We ran r²SCAN on orthorhombic Y2PdO4 (yttrium palladium oxide) [Pbca] and found that its mean Bader basin volume (Y) is 12.3 Å³, its mean Bader basin volume (Pd) is 16.9 Å³ and its mean Bader basin volume (O) is 12.6 Å³.

When rhombohedral O2PtF6 [R-3] is calculated with r2SCAN+rVV10, the sizes of spin moments (with spin-orbit coupling, Pt) is 0.35 μB, the sizes of spin moments (with spin-orbit coupling, O) is 0.40 μB and the net spin moment (with spin-orbit coupling) is 0.43 μB per formula unit.

We ran r²SCAN on WNi2Ir2 [C2/m] and found that its interband ε2 (3 eV) is 30 and its interband ε2 (5 eV) is 10.

When monoclinic BiSe2 (bismuth selenide) [C2/m] is calculated with r2SCAN shifted to the HSE06 gap with spin–orbit coupling, the refractive index at long wavelengths is 3.66, the electronic permittivity is 13.4, the refractive index at 589 nm is 4.33, the birefringence at long wavelengths is 0.522, the birefringence at 589 nm is 0.296 and the onset of direct absorption at 1 per μm is 1.21 eV.

We ran r2SCAN+rVV10 on trigonal ordered Cs1.5K0.5MoS4 [P-3m1] and found that its mean Bader basin volume (Cs) is 39.7 Å³, its mean Bader basin volume (K) is 19.5 Å³, its mean Bader basin volume (Mo) is 14.6 Å³ and its mean Bader basin volume (S) is 36.8 Å³.

When orthorhombic Sc2GaSb (scandium gallium antimonide) [Cmcm] is calculated with r²SCAN, the reflectance (450 nm) is 41 %, the reflectance (550 nm) is 48 %, the reflectance (633 nm) is 48 % and the reflectance (650 nm) is 48 %.

When monoclinic intermetallic In3Sn [C2/m] is calculated with r²SCAN, the field gradient Vzz (Sn) is 3.05 ×10²¹ V/m² and the field gradient's asymmetry (Sn) is 0.22.

We ran r2SCAN+U shifted to the HSE06 gap on tetragonal MnFe2F6 (manganese iron fluoride) [P4_2/mnm] and found that its refractive index at 589 nm (across c) is 1.55 and its refractive index at 589 nm (along c) is 1.56.

When orthorhombic NaPtPaS3 (sodium platinum protactinium sulfide) [Cmcm] is calculated with r²SCAN, the electrons per atom (filled shells, Pt 5d) is 8.8, the band centre from the valence band top (filled shells, Pt 5d) is -3.13 eV, the electrons per atom (filled shells, Pa 6d) is 2.9, the electrons per atom (filled shells, Pa 5f) is 1.7, the band centre from the valence band top (filled shells, Pa 5f) is -1.86 eV and the electrons per atom (filled shells, S 3p) is 4.5.

We ran r²SCAN on hexagonal intermetallic Mn3Ni [P6_3/mmc] and found that its interband ε2 (0.5 eV) is 34, its interband ε2 (0.75 eV) is 32, its interband ε2 (1 eV) is 30, its interband ε2 (1.25 eV) is 30, its interband ε2 (1.5 eV) is 29 and its interband ε2 (2 eV) is 25.

We ran r²SCAN on AlB2-type HfB2 and found that its permittivity at 633 nm (ε1) is 3.2 and its permittivity at 633 nm (ε2) is 22.

When tetragonal Ag2ZnInS4 (silver zinc indium sulfide) [I-4] is calculated with r²SCAN, the electrons per atom (filled shells, In 5p) is 1.6, the electrons per atom (filled shells, S 3p) is 4.9 and the band centre from the Fermi level (filled shells, S 3p) is -2.69 eV.

We ran r²SCAN on tetragonal intermetallic FePd2Pt5 [I4/mmm] and found that its formation energy is -0.2 eV/atom.

We ran r²SCAN on the 99Ru Mössbauer parameters of rhombohedral intermetallic V2Fe3Ru3 [R3m] and found that its mean isomer shift against Ru metal is -0.02 mm/s.

When tetragonal HgKAsO4 [I-4] is calculated with r²SCAN, the nearest neighbours (As–O) is 1.70 Å, the nearest neighbours (Hg–O) is 2.24 Å and the nearest neighbours (K–O) is 2.63 Å.

When hexagonal Ba3Sr2Sb3 (barium strontium antimonide) [P6_3/mcm] is calculated with r2SCAN+rVV10, the mean Bader basin volume (Ba) is 33.6 Å³, the mean Bader basin volume (Sr) is 22.4 Å³ and the mean Bader basin volume (Sb) is 54.5 Å³.

When orthorhombic LaRhGa2Si (lanthanum rhodium gallium silicide) [Imm2] is calculated with r²SCAN, the reflectance (450 nm) is 51 %, the reflectance (550 nm) is 55 %, the reflectance (633 nm) is 51 % and the reflectance (650 nm) is 50 %.

We ran r²SCAN on trigonal ordered K1.5Na0.5BO3 [P-3m1] and found that its electron density of states mass is 17 m_e, its effective density of conduction states at 300 K is 1.8e+21 per cm³, its distance to the next conduction band of its spin is 0.00 eV, its hole mass is 5.1 m_e, its hole density of states mass is 7.9 m_e and its effective density of valence states at 300 K is 5.5e+20 per cm³.

We ran r²SCAN on LiUS2 [R-3m] and found that its formation energy is -1.7 eV/atom.

When tetragonal intermetallic Y2Pt4AgGa3 [P-4m2] is calculated with r²SCAN, the interband ε2 (3 eV) is 8.7 and the interband ε2 (5 eV) is 6.8.

When tetragonal YNiP2 (yttrium nickel phosphide) [I-4m2] is calculated with r²SCAN, the formation energy is -1.2 eV/atom.

When orthorhombic C4H10N2O2 [Pnma] is calculated with r2SCAN+rVV10, the electrons per atom (filled shells, C 2p) is 2.5, the band centre from the valence band top (filled shells, C 2p) is -4.66 eV, the electrons per atom (filled shells, H 1s) is 0.6, the band centre from the valence band top (filled shells, H 1s) is -5.40 eV, the electrons per atom (filled shells, O 2p) is 4.7 and the band centre from the valence band top (filled shells, O 2p) is -2.37 eV.

When monoclinic PbSn2Cl6 (lead tin chloride) [P2_1/c] is calculated with r2SCAN+rVV10, the nearest neighbours (Sn–Cl) is 2.66 Å and the nearest neighbours (Pb–Cl) is 2.89 Å.

When Sr2ZnAl3 [Cm] is calculated with r²SCAN, the unscreened plasma energy of free electrons is 3.34 eV, the least unscreened plasma energy over polarisations is 2.90 eV, the lowest plasmon is 11.83 eV, the sunlight absorbed by an opaque piece is 44 %, the daylight through a 10 nm film is 17 % and the width of hyperbolic range is 0.00 eV.